Calculated properties

Na8SeO3 (Pm-3m) was studied in PBEsol (remark: doubtful: the cell and its end members may not have kept one structure), where its formation energy referenced to the Fm-3m phases of Na2O and Na2Se equals 94.56 meV atom⁻¹.